First-principles data

Calculations on monoclinic In3AlP3Sb (Cm) with HSE06 yield a D_calc of 4.629 g/cm^3, a mean nearest-neighbour distance of 2.511 Å, a unit-cell parameter a of 13.92 Å, a lattice constant b of 4.199 Å, a lattice parameter c of 7.303 Å and an angle β between the conventional lattice vectors a and c of 99.87 °. With BEEF-vdW, we obtain for monoclinic In6AsP2Sb3 (C2/m) an enthalpy of formation of 0.04 eV per atom. Calculations on CuAu-I ordered InGaAs2 (P-4m2) (+3% uniaxial strain along [001]) with PET-OMat-S+D3(BJ) (machine-learned potential) yield a cell volume per atom of 25.9 Å^3/atom. With HSE12s, we obtain for rhombohedral sodium iron bismuth oxide (NaFe2BiO6) (R3) a largest single-site spin moment (m_max) of 4.157 Bohr magnetons. With WC, we obtain for monoclinic strontium metavanadate (SrV2O6) (C2/m) a hole eff. mass (directional harmonic avg.) of 1.551 m_0. Calculations on trigonal rubidium potassium bromide (RbK2Br3) (P-3m1) (on the lattice of RbK2I3) with evGW@r2SCAN yield a calculated energy gap of 7.64 eV. With Stillinger-Weber (force field), we obtain for monoclinic Zn3STe2 (Cc) a Debye characteristic temperature from elastic data of 280.1 K. With r²SCAN, we obtain for orthorhombic calcium trisulfide (CaS3) (Aea2) (-1.5% biaxial strain in the (001) plane) a ΔE vs. the undeformed cell of 2.187 meV per atom and a mean biaxial stress (tension positive) of -1.035 GPa. With r²SCAN, we obtain for InAsS4 (I-4) a cell volume per atom of 26.4 Å^3/atom. Calculations on monoclinic gallium tantalum selenide (GaTaSe4) (P2/c) with LDA (remark: doubtful: it includes the strain energy of another functional's geometry) yield an enthalpy of formation of -0.50 eV per atom. With SevenNet-l3i5 (machine-learned potential), we obtain for rhombohedral lead hafnium niobium oxide (Pb2HfNbO6) (R3m) (remark: without LO-TO splitting) a highest Γ-point phonon frequency of 711 cm-1. Calculations on trigonal Zn8S5Te3 (P3m1) with PBEsol yield a G_H of 28.39 GPa, a polycrystalline Young's modulus (Hill) of 74.16 GPa, a C11 of 103.2 GPa, a C12 of 45.29 GPa and a C13 of 38.02 GPa. Measurements on ZnTiO3 (R-3) find a band gap of 3.1 eV. With DD-RSH-CAM, we obtain for orthorhombic zinc metatitanate (ZnTiO3) (Cmc2_1) a calculated lowest direct bandgap of 5.355 eV. With PBEsol+D3(BJ), we obtain for ringwoodite (magnesium orthosilicate) (-3% uniaxial strain along [111]) a ΔE vs. the undeformed cell of 8.439 meV per atom and a uniaxial stress (tension positive) of -9.518 GPa. Calculations on hexagonal Hf2N2Se (P6_3/mmc) with PBEsol yield a C13 of 99.69 GPa, a C33 of 267.8 GPa, a C44 of 84.43 GPa, a Poisson's ratio (Voigt–Reuss–Hill average) of 0.302, a longitudinal wave velocity of the polycrystalline aggregate of 5.090 km s⁻¹ and an aggregate shear-wave velocity V_S of 2.711 km s⁻¹. With r²SCAN, we obtain for monoclinic La-Al-Ga compound La4AlGa3 (Cm) (+1% biaxial strain in the (001) plane) (remark: without LO-TO splitting) a highest Γ-point phonon frequency of 262 cm-1. With AM05, we obtain for rhombohedral La-Ni-Zn compound La2NiZn (R3m) a calculated energy gap of 0.00 eV. With PBEsol, we obtain for tetragonal Pd4S3O (I-42m) a cell volume per atom of 16.6 Å^3/atom. With HSE12s, we obtain for TiIrRhIn (I-4m2) a density of states within about 0.2 eV of the Fermi energy of 0.230 states/eV per atom and a mean Fermi speed of 7.854 10⁵ m/s. With PET-MAD-S 1.6 (machine-learned potential), we obtain for orthorhombic Ga2Al2As3Sb (Amm2) a G_H of 36.25 GPa, a polycrystalline Young's modulus (Hill) of 91.26 GPa, a Poisson's ratio (Voigt–Reuss–Hill average) of 0.259, a Vickers hardness (empirical model) of 5.473 GPa, a longitudinal wave velocity of the polycrystalline aggregate of 4.926 km s⁻¹ and an aggregate shear-wave velocity V_S of 2.810 km s⁻¹. Calculations on MnZn3Te4 (P-42m) (+0.8% biaxial strain in the (110) plane) with r²SCAN yield a cell volume per atom of 29.6 Å^3/atom. With PET-MAD-S 1.6 (machine-learned potential), we obtain for cubic cesium rubidium selenide (CsRbSe) (F-43m) a cell volume per atom of 47.0 Å^3/atom. Calculations on HgSbP (Cm) with LDA yield a density of states within about 0.2 eV of the Fermi energy of 0.139 states/eV per atom. With r2SCAN+SOC, we obtain for Pt3P2 (P-4m2) a density of states within about 0.2 eV of the Fermi energy of 0.548 states/eV per atom. With r²SCAN, we obtain for rhombohedral lead chromium fluoride (PbCrF6) (R-3) (on the lattice of CaCrF6) (remark: doubtful: the cell isn't fully relaxed) a magnetization M of 0.25 Bohr magnetons per atom. Calculations on tetragonal Nb-Mo-Pd compound Nb2MoPd (P4/mmm) with PBEsol yield a C13 of 169.6 GPa, a C33 of 269.6 GPa, a C44 of 65.46 GPa, a Poisson's ratio (Voigt–Reuss–Hill average) of 0.365, a longitudinal wave velocity of the polycrystalline aggregate of 5.491 km s⁻¹ and an aggregate shear-wave velocity V_S of 2.535 km s⁻¹. Calculations on orthorhombic Ga3AlN3Sb (Amm2) with PBEsol yield an enthalpy of formation of -0.14 eV per atom. With MACE-MPA-0 (machine-learned potential), we obtain for SrSnHgO2I2 (Cm) (remark: without LO-TO splitting) a highest Γ-point phonon frequency of 445 cm-1. With PBEsol, we obtain for trigonal calcium magnesium antimonide (CaMg2Sb2) (P-3m1) (+3% biaxial strain in the (0001) plane) a calculated lowest direct bandgap of 0.784 eV. With rigid-ion Morse (force field), we obtain for cubic magnesium nickel oxide (Mg3NiO4) (Pm-3m) (+3% uniaxial strain along [110], other dimensions held) a highest Gamma-point phonon wavenumber of the calculated cell of 675.9 cm-1, a ΔE vs. the undeformed cell of 7.778 meV per atom and a uniaxial stress (tension positive) of 8.490 GPa. Calculations on Be2Mg2Se3Te (R3m) with PBEsol yield a C13 of 32.55 GPa, a C33 of 123.0 GPa, a C44 of 3.03 GPa and a Poisson's ratio (Voigt–Reuss–Hill average) of 0.391. With PET-MAD-S 1.6 (machine-learned potential), we obtain for orthorhombic potassium lithium fluoride (KLi2F3) (Immm) (+0.8% biaxial strain in the (010) plane) a lowest q = 0 optical phonon frequency ν_opt (minus sign if imaginary) of 129.8 cm-1.